DFT results

Task: estimate the optB88-vdW//rev-vdW-DF2 result for cyclo-C(CHCH2)CHCHCHCH adsorbed on the Al/Ir-terminated IrAl(110) surface (remark: the same calculation in rev-vdW-DF2 missed its lab check).
Answer: formation energy (against CH4(g) and H2(g)) 6.27 eV